DFT results

Ni2Al3 (No. 164), bromine interstitial defect (Br(i)), most stable site, Br replaces Ni and kicks it off its lattice site, Br bonded to 7 Al, displaced Ni off-lattice by r2SCAN meta-GGA -> shortest Br-Al distance 2.25 Å, distance of Br from the nearest ideal Ni site (a vacated one) 0.59 Å